First-principles data

Crystal; Case; Method; Remark; Oxygen-17 quadrupolar coupling C_Q [MHz]
amorphous InGaZnO4 cooled from the melt at 270 K/ps; O atom (bonded to 3 In and 1 Zn at 2.08 to 2.24 Å), defect-free, quenched sample 2; r²SCAN with semicore states; "such values missed their lab check; a learned potential made the glass"; 3.81